* β-Si3N4(0001) surface with 6.0 NH2/nm² and 6.0 NH/nm², reaction N-H* + MoCl5 → N-MoCl4* + HCl (first ligand exchange), 1.50 nm² surface cell: r2SCAN+rVV10 (remark: other bonds change too) length of the new Mo-N bond in the product 1.72 Å